Simulation summary

1. CaMg₅Sn₆ (space group C2/m, monoclinic), (010) face, 14.3 Å slab: r2SCAN work function φ 3.76 eV
2. NbMo₃S₃Se₅ (space group Cm, monoclinic), Bi_Se defect (site 3 of 5), 1-in-10 replacement: r²SCAN+D3(BJ) substitution energy 2.19 eV
3. V₃Cr₃Ge₂ (space group R32, rhombohedral), (101̄0) face, 9.4 Å slab: HSE06 (remark: doubtful: it includes the strain energy of another functional's geometry) surface energy σ 2.91 J m-2
4. HfTi₃C₂N₂ (space group Pmmm, orthorhombic), v_Hf (q = 0) defect, 32-atom supercell, elemental reference states: r2SCAN formation enthalpy 6.76 eV
5. FePd₇ (space group Fm3̄m, cubic), Nᵢ (q = 0) defect, 32-atom simulation cell, Fe-rich chemical potentials: MS-PBEl (remark: doubtful: it includes the strain energy of another functional's geometry) formation enthalpy -2.73 eV
6. Sc3Mo4 (space group I4/mmm), (100) surface, 4.8 Å film: AM05 work function φ 2.79 eV
7. CoNi₅ (space group P4/mmm, tetragonal), (110) face, 5.2 Å slab: PBEsol surface energy σ 2.76 J m-2
8. paramelaconite (Cu₄O₃), P_Cu defect (4-fold site), 1-in-16 replacement: HSE06 total magnetic moment per cell 4 μB, largest atomic spin magnetic moment 0.682 μB
9. La₂NiGa₆ (space group Fm3̄m, cubic): LDA average DOS within approximately ±0.2 eV of the Fermi level 0.304 states/eV per atom
10. LiAgAl₂Se₄ (space group I4̄2m, tetragonal), Cd_Ag defect, 1-in-5 replacement: PBEsol substitution energy 0.72 eV
11. Ga₂Al₃PAs₄ (space group R3m, rhombohedral): PET-MAD-S 1.6 (machine-learned potential) ΔEf -0.56 eV/atom
12. W₃MoGe₂Si₆ (space group C2/m, monoclinic), As_Si defect (next to 3 Mo, 5 Si and 2 W), 1-in-18 replacement: r²SCAN+D3(BJ)-ATM average DOS within approximately ±0.4 eV of the Fermi level 0.147 states/eV per atom
13. Mg₃Pd (space group P6₃cm, hexagonal): r²SCAN+SOC average DOS within approximately ±0.4 eV of the Fermi level 0.408 states/eV per atom
14. bridgmanite (magnesium metasilicate), Cu_Mg defect, 1-in-8 replacement: HISS calculated electronic gap between occupied and empty levels 4.507 eV, total magnetic moment per cell 1 μB, largest atomic spin magnetic moment 0.809 μB
15. BaCo₂Si₂ (space group I4/mmm, tetragonal), Ga_Si defect, 1-in-10 replacement: HSE06 substitution energy 0.70 eV
16. MgCd₂Hg₄Te₇ (space group Cm, monoclinic), Se_Te defect (next to 3 Cd and 1 Hg), 1-in-21 replacement: HSE06 calculated largest energy gap near the Fermi level 0.780 eV, calculated electronic gap between occupied and empty levels 0.780 eV
17. CrMo₂CN₂ (space group P6̄m2, hexagonal), (112̄0) face, 8.5 Å slab: mBEEF (remark: doubtful: it includes the strain energy of another functional's geometry) surface energy σ 2.42 J m-2
18. RhSeI (space group P2₁/m, monoclinic): rev-vdW-DF2 lowest optical phonon frequency at Γ (imaginary shown as negative) 86.04 cm⁻¹
19. MgF2, (110) film, about 10 Å thick: r²SCAN+D3(BJ)-ATM electron affinity 2.43 eV
20. ZnB₂CrO₆ (space group R3̄, rhombohedral), Zn_Cr (q = 0) defect, 40-atom simulation cell: PBEsol average DOS within approximately ±0.4 eV of the Fermi level 0.274 states/eV per atom, spin polarization near EF 91.83 %, total magnetic moment per cell 4 μB, largest atomic spin magnetic moment 1.426 μB
21. RbK₂SbBr₆ (space group R3, rhombohedral), Te_Br defect (site 2 of 2), 1-in-18 replacement: PBEsol total magnetic moment per cell 1 μB, largest atomic spin magnetic moment 0.480 μB
22. Sr₂Pd₂In₃ (space group C2/m, monoclinic), (001) face, 20.9 Å slab: PET-MAD-S 1.6 (machine-learned potential) surface energy σ 0.93 J m-2
23. Zr₆TiC₇ (space group C2/m, monoclinic), Sc_Zr defect (site 1 of 3), 1-in-18 replacement: N12 (remark: doubtful: it includes the strain energy of another functional's geometry) substitution energy 1.20 eV
24. TaNb₄Si₃ (space group C2/c, monoclinic), In_Si defect (next to 8 Nb and 2 Si), 1-in-12 replacement: r2SCAN average DOS within approximately ±0.4 eV of the Fermi level 0.536 states/eV per atom
25. Sc₅Pt₄Zn (space group P4/mmm, tetragonal), (101) face, 13.0 Å slab: r²SCAN+rVV10 average DOS within approximately ±0.2 eV of the Fermi level 0.583 states/eV per atom
26. CaNbRh₂, (110)-cut slab, approximately 9 Å thick, indexed in the unit cell of the ordered structure: r2SCAN work function φ 3.57 eV
27. Sc₄InS₂ (space group Cmcm, orthorhombic): AM05 average DOS within approximately ±0.4 eV of the Fermi level 0.648 states/eV per atom
28. In₃NSb₂ (space group I4̄m2, tetragonal), Cd_In defect (next to 4 Sb), 1-in-15 replacement: HSE06 substitution energy 0.46 eV
29. Ta₂Pt (space group I4/mmm, tetragonal), (110) face, 9.9 Å slab: TM average DOS within approximately ±0.2 eV of the Fermi level 1.074 states/eV per atom
30. Cd₄S₃Se (space group C2/m, monoclinic), Cl_S defect (site 2 of 2), 1-in-12 replacement: r²SCAN+rVV10 substitution energy -0.62 eV
31. ilmenite-type calcium tin oxide, Fe_Sn defect, 1-in-8 replacement: HSE06 substitution energy 2.41 eV
32. Ba₂Zn₂PBiO (space group P1, triclinic): r2SCAN orientationally averaged effective hole mass (harmonic average) 0.214 m0